Computed values

rev-vdW-DF2 run on the reaction CH2CC* → CHCC* + H* on Si-terminated IrSi(011) (axes b < a < c) (remark: this method missed its lab check) finished: activation barrier from the adsorbed reactant = 1.27 eV
r²SCAN run on wurtzite ZnO with 8.33% Li and 8.33% Ga on the cation sublattice, cell and ions relaxed to zero stress, one Zn40Li4Ga4O48 SQS cell, single ferroelectric domain (remark: not checked against measurements) finished: piezoelectric constant e33 = 1.23 C/m², piezoelectric constant e31 = -0.64 C/m², piezoelectric constant e15 = -0.47 C/m², piezoelectric constant e31,f of a clamped film = -1.27 C/m²
PBE0-D3(BJ) on r2SCAN+rVV10 geometries run on amorphous Si40C44H60 (SiC:H, [H] = 42 at.%), reaction Si-CH3 + HCl → Si-Cl + CH4 of one molecule with one Si-CH3 bond, single typical site, bond length 1.89 Å, first shell of target Si: 4 C, of leaving C: 3 H and 1 Si, angles to the bond at C: 111°, 111°, 112° (remark: not checked against measurements; the glass is a bond-switching model) finished: energy of the molecule beside the bond before it reacts (relative to the free gas and the empty glass) = 0.59 eV
B2GP-PLYP-D3(BJ)//ωB97X-D3(BJ) run on the gas-phase dissociative electron attachment e⁻ + GaMe3(NCMe) → GaMe2(NCMe)⁻ (as loosely held pieces) + CH3, NCMe: acetonitrile (remark: not checked against measurements) finished: thermochemical threshold energy at 0 K = 2.29 eV